Calculated properties

| compound | symmetry | system | theory | shortest N-Ru distance [Å] |
|---|---|---|---|---|
| ruthenium | P63/mmc, hexagonal | Al_Ru + N_i defect complex, 96-site supercell, 4.53 Å apart, sharing 1 host neighbour, N beside 6 Ru | r2SCAN meta-GGA | 1.98 |